Computed values

With r2SCAN+rVV10, we obtain for a wurtzite-phase Al0.86Sc0.14N (0001) layer between two grounded Ru (0001) contacts (8 cation planes thick, ordered alloy with zigzag chains of the rarer cation, hcp Ru strained to fit the film, abrupt single-domain model, planes counted from the interface that the polarization points away from) (remark: not checked against measurements) an out-of-plane polar displacement of cations relative to anions in cation layer 7 of 0.57 Å and an out-of-plane polar displacement of cations relative to anions in cation layer 8 of 0.60 Å.

With r2SCAN+rVV10, we obtain for a short-circuited TiN(111)/Al0.67Sc0.33N(0001)/TiN(111) capacitor with a wurtzite film and Ti-terminated electrodes (8 cation planes thick, ordered alloy with zigzag chains of the rarer cation, rock-salt TiN strained to fit the film, abrupt single-domain model, with 2/3 N added for each outermost cation at its top interface, polarized away from the top interface, planes counted from the interface that the polarization points away from) (remark: not checked against measurements; the electrode is strained by up to 5.6%; an electrode reconstructed) an out-of-plane polar displacement of cations relative to anions in cation layer 7 of 0.50 Å and an out-of-plane polar displacement of cations relative to anions in cation layer 8 of 0.53 Å.

With r2SCAN+rVV10, we obtain for tetragonal (P4mm) PbTiO3(001) sandwiched between short-circuited Pt(001) electrodes (17 cation planes thick, ending in PbO, fcc Pt strained to fit the film, abrupt single-domain model, planes counted from the interface that the polarization points away from) (remark: not checked against measurements) an out-of-plane polar displacement of cations relative to anions in cation layer 7 of 0.46 Å, an out-of-plane polar displacement of cations relative to anions in cation layer 8 of 0.33 Å, an out-of-plane polar displacement of cations relative to anions in cation layer 9 of 0.45 Å, an out-of-plane polar displacement of cations relative to anions in cation layer 10 of 0.33 Å, an out-of-plane polar displacement of cations relative to anions in cation layer 11 of 0.45 Å and an out-of-plane polar displacement of cations relative to anions in cation layer 12 of 0.33 Å.

Calculations on the Ni(111)/w-AlN(0001)/Ni(111) capacitor in short circuit (8 cation layers, mismatch taken up by straining the fcc Ni, abrupt interfaces, no domain walls, layers counted from the electrode the polarization points away from) with r2SCAN+rVV10 (remark: not checked against measurements) yield an out-of-plane polar displacement of cations relative to anions in cation layer 7 of 0.59 Å and an out-of-plane polar displacement of cations relative to anions in cation layer 8 of 0.63 Å.